Computed values

compound & symmetry & case & method & avg. screening shift (Co 2p3/2) [eV] \\
\hline
AcCoPb2 & Cmcm & element: Co & DFT-r2SCAN & -0.25 \\